Computed values

compound, space group, theory, remark, heat of formation [eV/atom], experimental value
GeS2, P3221, r2SCAN, doubtful: it includes the strain energy of another functional's geometry, -0.3, GeS2 (phase not stated): formation enthalpy = -0.4332 eV/atom (298 K)